Calculated properties

formula; space group; method; remark; mixing energy relative to WCu₄ and ZnCu₄ in the R3̄m structure [meV atom⁻¹]
ZnW2Cu12; C2/m; hybrid DFT (HSE06); doubtful: it includes the strain energy of another functional's geometry; 7.692